Ge<sub>5</sub>N<sub>8</sub>Sn in F-43m, uniaxial strain ∥ [001]: -1.6% by GGA-PBE (remark: doubtful) -> hole mass (harmonic mean over directions) 0.944 m_e
lanthanum scandium oxide (LaScO<sub>3</sub>) in P3m1, 3 GPa by r²SCAN (remark: doubtful) -> hole mass (harmonic mean over directions) 2.056 m_e
YSc2GaN4 in R3m by GGA-PBEsol -> hole mass (harmonic mean over directions) 0.633 m_e
GeMgO<sub>5</sub>Ti in Amm2 by GGA-PBEsol (remark: doubtful) -> hole mass (harmonic mean over directions) 1.081 m_e
CaCl2, sheet, -3% uniaxial strain in its plane, at right angles to a shortest lattice vector by GGA-PBEsol (remark: doubtful) -> hole mass (harmonic mean over directions) 3.161 m_e
zirconium platinum sulfide (ZrPtS<sub>4</sub>) in P2/m by GLLB-SC -> hole mass (harmonic mean over directions) 0.533 m_e
calcium strontium hafnium oxide (CaSrHf<sub>2</sub>O<sub>6</sub>) in Pmm2, constrained to the CaSrTi<sub>2</sub>O<sub>6</sub> lattice by r²SCAN (remark: doubtful) -> hole mass (harmonic mean over directions) 2.549 m_e
Al3B5N8 in Pmm2, at 1 GPa by DFT-LDA (remark: doubtful) -> hole mass (harmonic mean over directions) 1.235 m_e
beta-N<sub>4</sub>Si<sub>3</sub>, (11-20) biaxial strain, ε<sub>∥</sub> = +2.25%, ε<sub>⊥</sub> = 0 by GGA-PBEsol -> hole mass (harmonic mean over directions) 1.007 m_e, energy relative to the unstrained cell 18.28 meV/atom, mean in-plane stress, positive in tension 12.06 GPa
GeN<sub>4</sub>Sn<sub>2</sub> in P2<sub>1</sub>/m, uniaxial strain ∥ [001]: +1% by GGA-PBEsol (remark: doubtful) -> hole mass (harmonic mean over directions) 3.820 m_e
S in P3221, -0.75% biaxial strain in the (0001) plane by r2SCAN+D4 -> hole mass (harmonic mean over directions) 1.439 m_e, energy relative to the unstrained cell 0.314 meV/atom, mean in-plane stress, positive in tension -0.188 GPa
La<sub>2</sub>O<sub>2</sub>Se in P-3m1 by TPSS -> hole mass (harmonic mean over directions) 0.957 m_e
Pb2Se2VO8Cl in P21 by r²SCAN -> hole mass (harmonic mean over directions) 3.644 m_e
yttrium scandium indium nitride (YScInN<sub>3</sub>) in P3m1 by GGA-PBE (remark: doubtful) -> hole mass (harmonic mean over directions) 0.431 m_e
Ga3Al2As5 in R3m by DFT-LDA -> hole mass (harmonic mean over directions) 0.133 m_e
gold copper iodide (AuCu<sub>5</sub>I<sub>6</sub>) in P3m1 by GGA-PBEsol -> hole mass (harmonic mean over directions) 0.420 m_e